Calculated properties

According to r2SCAN+SOC, PbGe2Si5 [R3m] has a mean density of states in a window of roughly ±0.2 eV centred on E$_F$ of 0.088 states/eV per atom.
At the MVS level, KNaLiVS$_4$ [I-4] (in the unit cell of KNaLiVSe$_4$) shows a calculated direct band gap of 1.670 eV.
At the r²SCAN level, BaAgI$_3$ [C2/m] shows an electron effective mass of 0.35 m0.
According to PBEsol+SOC, orthorhombic copper germanate (remark: not the ground state) has a maximum local spin moment of 0.613 μ_B and a magnitude of the largest atomic orbital magnetic moment of 0.057 μ_B.
At the HSE06 level, Sr2Ir3Cu [R-3m] shows a mean density of states in a window of roughly ±0.2 eV centred on E$_F$ of 0.727 states/eV per atom.
At the r²SCAN level, Ca$_3$GeO$_5$ [P-43m] (remark: without LO-TO splitting) shows a maximum zone-center phonon frequency (no LO-TO splitting) of 789 cm^-1.
At the rVV10 level, β-PbO [Pbcm] (-1% biaxial strain in the (100) plane) (remark: without LO-TO splitting) shows a maximum zone-center phonon frequency (no LO-TO splitting) of 391 cm^-1.
According to rMS-RPBEl, Hf$_2$AuCu [P4/mmm] has a mean atomic volume of 17.8 Å3/atom.